Calculated properties

compound  symmetry  method  result
KCs2SbF6  #225  AFQMC on cohesion (against r²SCAN)  ΔE_coh (AFQMC − DFT) 0.02 eV atom⁻¹
La4O4Se3  #38  r²SCAN  shear modulus G 32 GPa; Young's modulus 84 GPa
V2Si4O11  P-1  HSE  theoretical lowest direct bandgap 3.26 eV; D_calc 3.25 g/cm3; formation energy with respect to competing phases 106 meV per atom
V4Ni2O9  #9  HSE  largest site-resolved magnetic moment 1.67 μ_B; magnetization 0.16 T; FM stabilisation energy against the most favourable competing order -20 meV per magnetic atom